First-principles data

Within DFT-r2SCAN, the manganese protactinium selenide MnPa2Se6 (P21/c) is found to have a field gradient Vzz (Mn) of 1.93 ×10²¹ V/m², a field gradient's asymmetry (Mn) of 0.25, a quadrupole coupling size (Mn) of 15.4 MHz and a highest NQR line (Mn) of 4.55 MHz.
Within r2SCAN+rVV10, Cl2La3Si3 (C2/m) is found to have an interband ε2 (3 eV) of 9.3 and an interband ε2 (5 eV) of 5.8.
the rubidium lead bromide Rb2Pb3Br8 (C2/m) was studied in r2SCAN+rVV10, where its electron effective mass equals 0.57 m_e.
the zinc manganese oxide Zn3Mn6O16 (P21) was studied in r2SCAN+U, where its nearest neighbours (Mn–O) equals 1.74 Å and its nearest neighbours (Zn–O) equals 1.91 Å.
intermetallic La4RuAu (C2/c) was studied in DFT-r2SCAN, where its bulk modulus equals 40 GPa.
As2O7Sr2 (C2/m) was studied in DFT-r2SCAN, where its electrons per atom (filled shells, As 4s) equals 0.5, its band centre from the valence band top (filled shells, As 4s) equals -7.95 eV, its electrons per atom (filled shells, As 4p) equals 1.2, its band centre from the valence band top (filled shells, As 4p) equals -4.10 eV, its electrons per atom (filled shells, O 2p) equals 5.1 and its band centre from the valence band top (filled shells, O 2p) equals -1.76 eV.
the silver zinc manganese sulfide AgZn2MnS4 (I-42m) was studied in DFT-HSE06, where its theoretical gap of one spin equals 3.57 eV.
Within DFT-r2SCAN, B4Fe2IrRh2Y2 (Fmmm) is found to have a formation energy of -0.60 eV/atom.
Within r2SCAN+U, the lithium manganese neptunium oxide LiMnNp2O8 (Cmmm) is found to have a theoretical band gap of 1.05 eV.
The 119Sn Mössbauer spectrum of Au3GaSn (P21/m) was studied in DFT-r2SCAN, where its isomer shift against CaSnO3 or SnO2 (Sn) equals 2.13 mm/s, its quadrupole splitting (Sn) equals -0.39 mm/s, its field gradient Vzz (Sn) equals 4.41 ×10²¹ V/m² and its field gradient's asymmetry (Sn) equals 0.64.
BCl12Gd6 (R-3) was studied in r2SCAN+rVV10, where its site moments (Gd) equals 7.00 μB and its site moments (B) equals -0.20 μB.
C9H16ClNO5 (P-1) was studied in r2SCAN+rVV10, where its nearest neighbours (H–O) equals 0.97 Å, its nearest neighbours (H–N) equals 1.03 Å, its nearest neighbours (C–H) equals 1.08 Å, its nearest neighbours (C–O) equals 1.22 Å, its nearest neighbours (C–C) equals 1.39 Å and its nearest neighbours (H–Cl) equals 2.15 Å.
the lead protactinium oxide PbPa2O7 (R-3m) was studied in DFT-r2SCAN, where its electron density of states mass equals 2.2 m_e, its effective density of conduction states at 300 K equals 8.3e+19 per cm³, its distance to the next conduction band equals 2.53 eV, its hole mass equals 4.3 m_e, its hole density of states mass equals 18 m_e and its effective density of valence states at 300 K equals 1.9e+21 per cm³.
intermetallic BaCu2In (R-3m) was studied in DFT-r2SCAN, where its electrons per atom (filled shells, In 5p) equals 3.2 and its band centre from the Fermi level (filled shells, In 5p) equals -2.18 eV.
Within DFT-r2SCAN, intermetallic Ca3Au2 (R-3) is found to have a volume of 27.7 Å³/atom.
CMo2SiY (Cmcm) was studied in DFT-r2SCAN, where its wavelength (dip in reflectance) equals 470 nm and its reflectance (dip in reflectance) equals 46 %.